Within PBEsol, LaGaAl (Amm2) is found to have an electron-phonon coupling constant λ of 0.496 and an electrons' mean free path at 300 K of 4.471 nm.